Simulation summary

* Ba5Ge2Bi in I4/mcm, neutral Ba interstitial, 32-atom cell: DFT (r2SCAN) maximum atomic displacement in the host lattice 0.680 Å
* Ba2SrB2O6 in C2/m, neutral Cu interstitial, 33-atom cell: DFT (r2SCAN) maximum atomic displacement in the host lattice 0.549 Å
* Ag7 Cu1 in P4/mmm, neutral B$_{i}$ defect, 32 atoms per supercell: DFT (r2SCAN) maximum atomic displacement in the host lattice 0.384 Å
* chalcopyrite CuTlS$_2$, neutral V$_{S}$ defect, 32 atoms per supercell: DFT (r2SCAN) maximum atomic displacement in the host lattice 0.567 Å
* F11 Na1 Ti1 Zr2 in C2/m, neutral Ti$_{i}$ defect, 30 atoms per supercell: DFT (r2SCAN) (remark: doubtful) maximum atomic displacement in the host lattice 1.415 Å
* Zn3Al2Zr3N8 in Cm, neutral Zn interstitial, 32-atom cell: DFT (r2SCAN) (remark: doubtful: the result may have an error that comes from the set-up or the analysis) maximum atomic displacement in the host lattice 1.960 Å
* Ac2ZnMnO6 in C2/m, neutral F interstitial, 30-atom cell: DFT (r2SCAN) maximum atomic displacement in the host lattice 0.803 Å
* Pt2 Sc1 Sn1 in P6$_3$/mmc, neutral Sc$_{i}$ defect, 32 atoms per supercell: DFT (r2SCAN) maximum atomic displacement in the host lattice 0.655 Å
* La3Au8Al3 in P-1, neutral Au vacancy (site 1 of 4), 28-atom cell: DFT (r2SCAN) maximum atomic displacement in the host lattice 0.243 Å
* Br6 Cs2 Mn1 Sr1 in P$\bar{3}$m1, neutral Sr$_{i}$ defect, 30 atoms per supercell: DFT (r2SCAN) maximum atomic displacement in the host lattice 1.667 Å
* NaPdTl2F6 in I4/mmm, neutral Pd interstitial, 30-atom cell: DFT (r2SCAN) maximum atomic displacement in the host lattice 1.364 Å
* Mg2 Sr1 Zn9 in C2/m, neutral He$_{i}$ defect, 36 atoms per supercell: DFT (r2SCAN) maximum atomic displacement in the host lattice 0.317 Å